At the HSE06 level, nitrogen at the sulfur position (site 2 of 2) in Zn3S2Se in #115 (1-in-16 replacement) shows a calculated maximum gap around the Fermi energy of 2.815 eV and a calculated gap between the highest occupied and lowest unoccupied levels of 0.000 eV.
At the HSE06 level, phosphorus at the nitrogen position (site 1 of 3) in a sheet of CuB2C8N8 (1-in-8 replacement) shows a lattice constant a of 7.187 Å, a b of 13.30 Å, a vertical distance between the top and bottom atoms of 10.27 Å, a mean distance between the dopant and the closest atom of 1.538 Å and an areal strain based on area per atom of -0.070 %.
According to MS1, ordered Cs0.5Rb0.5CdP in #164 has a calculated maximum gap around the Fermi energy of 0.644 eV and a calculated gap between the highest occupied and lowest unoccupied levels of 0.644 eV.
At the HSE06 level, the (10-10) InTeS2 surface in #166 (5.4 Å thick film) shows an electron work function of 5.26 eV.